Calculated properties

Task: estimate the WC result for a (11-20) slab of rhombohedral titanium chromium carbide (TiCrC) in R3m (10.3 Å thick layer).
Answer: calculated band gap 0.00 eV

Q: What does hybrid DFT (HSE06) give for hexagonal Ca-Ag compound Ca2Ag in P-62m?
A: The calculated band gap is 0.00 eV.

Task: estimate the DFT (PBEsol) result for a (010) slab of monoclinic copper hafnium sulfide (Cu2HfS3) in P21/m (5.5 Å thick layer) (remark: doubtful: the gap is so narrow that the bands may be crossed or inverted).
Answer: calculated band gap 0.08 eV

Task: estimate the hybrid DFT (HSE06) result for a (001) slab of orthorhombic Ti-Au-Zn compound TiAu2Zn2 in Cmcm (4.3 Å thick layer).
Answer: calculated band gap 0.00 eV

Q: What does HSEsol give for a (110) slab of tetragonal Sc-Ru-Pt compound Sc3RuPt2 in P4/mmm (7.0 Å thick layer)?
A: The calculated band gap is 0.00 eV.

Task: estimate the MGGAC result for a (100) slab of monoclinic calcium titanium tungsten oxide (CaTi2WO8) in C2/m (7.0 Å thick layer).
Answer: calculated band gap 3.37 eV

Task: estimate the DFT (PBEsol) result for cubic Ti-Ir-Zn-Ga compound TiIrZnGa in F-43m.
Answer: calculated band gap 0.33 eV

Q: What does DFT (r2SCAN) give for a (11-20) slab of hexagonal ordered YAs0.5Sb0.5 in P63/mmc (8.3 Å thick layer)?
A: The calculated band gap is 0.20 eV.

Q: What does r2SCAN+rVV10 give for a (100) slab of orthorhombic lithium iron oxide (LiFeO3) in Pnna (9.5 Å thick layer) (remark: not the ground state)?
A: The calculated band gap is 0.22 eV.

Task: estimate the WC result for a (110) slab of monoclinic Pd-Au-Sn compound Pd4AuSn in C2/m (14.2 Å thick layer).
Answer: calculated band gap 0.00 eV

Q: What does DFT (r2SCAN) give for a (11-20) slab of rhombohedral titanium palladium nitride (Ti2PdN) in R-3m (5.9 Å thick layer)?
A: The calculated band gap is 0.00 eV.

Q: What does DFT (PBEsol) give for rhombohedral Ni-Pd-Al compound Ni3PdAl4 in R3?
A: The calculated band gap is 0.00 eV.

Task: estimate the hybrid DFT (HSE06) result for a (101) slab of tetragonal Ta-Mo-Ni compound Ta5Mo4Ni in P4/mmm (9.4 Å thick layer).
Answer: calculated band gap 0.00 eV

Q: What does DFT (r2SCAN) give for a (100) slab of tetragonal titanium nickel germanide (TiNiGe2) in P4/nmm (3.7 Å thick layer)?
A: The calculated band gap is 0.00 eV.

Q: What does HISS give for a (11-20) slab of rhombohedral In5NP4 in R3m (8.1 Å thick layer)?
A: The calculated band gap is 1.86 eV.

Q: What does DFT (r2SCAN) give for a (11-20) slab of hexagonal HfSi2 (hafnium disilicide) in P6222 (10.6 Å thick layer)?
A: The calculated band gap is 0.00 eV.
Experiment gives bulk HfSi2 (Cmcm) a band gap of 0 eV (metallic, no gap).

Q: What does DFT (PBEsol) give for a (010) slab of monoclinic lanthanum zinc silicide (La2ZnSi) in P21/m (10.3 Å thick layer)?
A: The calculated band gap is 0.00 eV.

Q: What does HISS give for the (0001) surface of Mg3YCu3 in P63/m (6.5 Å film)?
A: The calculated band gap is 0.00 eV.

Q: What does HSE03+SOC give for a (100) slab of tetragonal Y-Pt-Bi compound Y2Pt2Bi in P4/mbm (3.9 Å thick layer)?
A: The calculated band gap is 0.00 eV.

Task: estimate the DFT (PBEsol) result for triclinic ordered Zn0.5Hg0.5GeP1.5As0.5 in P1.
Answer: calculated band gap 0.49 eV

Task: estimate the hybrid DFT (HSE06) result for the (010) surface of TaVGe in Pnma (6.8 Å film).
Answer: calculated band gap 0.00 eV

Task: estimate the r2SCAN+D3(BJ) result for a (001) slab of tetragonal calcium indium iridium germanide (CaIn2Ir4Ge4) in I-42m (13.1 Å thick layer).
Answer: calculated band gap 0.00 eV

Q: What does DFT (r2SCAN) give for a (010) slab of orthorhombic PtSbSe in Pmn21 (15.5 Å thick layer)?
A: The calculated band gap is 0.00 eV.

Q: What does HSEsol give for a (001) slab of monoclinic ordered In0.5Al0.5Se in C2/c (7.4 Å thick layer)?
A: The calculated band gap is 1.99 eV.